Simulation summary

indium mononitride, -1.5% biaxial strain in the (10-10) plane by r2SCAN meta-GGA -> strain energy 5.246 meV atom⁻¹, average in-plane stress (σxx + σyy)/2 (tensile > 0) -3.436 GPa
SrZnSi in P63/mmc by HSE06 hybrid DFT -> average volume per atom 24.1 Å³ per atom
Al2 Cu3 Mo1 in P4/mmm by DFT (PBEsol) -> elastic stiffness coefficient c33 187.1 GPa, elastic stiffness coefficient c44 136.8 GPa, Poisson's ratio (Hill) 0.295, polycrystalline longitudinal sound velocity 6.071 km/s, transverse wave speed cT in a polycrystalline solid 3.274 km/s, Debye temperature ΘD from the average sound velocity 464.0 K
In1 Sb1 Se1 Te2 in C2/m by rVV10 (remark: without LO-TO splitting) -> maximum zone-center phonon frequency (no LO-TO splitting) 166 cm⁻¹
SrMnSnSb in Cmcm by DFT (PBEsol) -> bulk modulus 53 GPa
Mo1 O8 Si1 Y2 in I-4 by AM05 -> average volume per atom 11.5 Å³ per atom
K4TeSe in P4/mmm by HISS+SOC -> electron effective mass m* 0.34 m_0
Ga1 Ir1 Sr1 Ti1 in F-43m by HSE06 hybrid DFT -> computed electronic band gap 0.99 eV
Cd3 F1 I2 P1 in Pm by DFT (PBEsol) -> G_VRH 5.45 GPa, Young's modulus E in the Hill approximation 15.03 GPa, Poisson's ratio (Hill) 0.380, polycrystalline longitudinal sound velocity 2.421 km/s, transverse wave speed cT in a polycrystalline solid 1.065 km/s
B1 rubidium iodide by r2SCAN meta-GGA -> bulk modulus 11 GPa; vs measured: bulk modulus = 10.6 GPa (rocksalt, 293 K)
Cs1 Nb1 Te4 Tl2 in I-42m by PET-OMat-S+D3(BJ) (machine-learned potential) -> average volume per atom 38.2 Å³ per atom
orthorhombic calcium titanium trioxide in Pnma by DD-RSH-CAM -> computed electronic band gap 5.08 eV; vs measured: band gap = 3.5 eV (perovskite, approximate)
Ba2CaAu in Amm2 by r2SCAN meta-GGA -> average volume per atom 44.7 Å³ per atom
Co1 Cu1 in Pm-3m by TM -> heat of formation 0.28 eV per atom
Ga2 La1 Ni1 Zn1 in I-4m2 by HSE06 hybrid DFT -> heat of formation -0.53 eV per atom
Cl4 K2 O2 Ru1 in I4/mmm by r2SCAN meta-GGA -> density 2.763 g cm⁻³, avg. NN distance rNN 2.370 Å, cell parameter a 7.070 Å, c-axis lattice parameter 8.491 Å, average distance between K and its 12 nearest neighbours 3.373 Å